With GGA-PBEsol, we obtain for MnSiAl2 in I4/mmm a calculated band gap of 0.0 eV.

Calculations on Sc2In3YN6 in P3m1 with LDA yield a calculated band gap of 1.2 eV.